Simulation summary

H₂O/amorphous SiO₂ adsorption system, dried surface with strained, exposed silicon and 1.4 free OH per nm², non-dissociative adsorption, θ = 0.69 nm⁻² by r2SCAN+rVV10 (remark: one small patch, and a learned potential made the glass; the surface is metastable, as it has a lower form; at best metastable, as a reacted form is lower in r2SCAN+rVV10) => closest bonding distance of adsorbate O to surface Si 1.81 Å, closest H···O hydrogen-bonding contact from adsorbate O-H to the acceptor O 1.65 Å, largest Δd(O-H) on adsorption 0.047 Å
hydroxylated wurtzite ZnO(0001), with 5.6 bridging OH per nm², reaction O-H* + Zr(NMe2)4 → O-Zr(NMe2)3* + HNMe2 (first ligand exchange), 1.08 nm² cell by r2SCAN+rVV10 (remark: not checked against measurements; other bonds change too; the polar slab has an unscreened field) => net reaction energy including product desorption, from separated reactants to separated products -3.11 eV, E_rxn with the gaseous product still adsorbed, relative to the separated reactants -3.47 eV, energy of desorption of the gaseous product 0.36 eV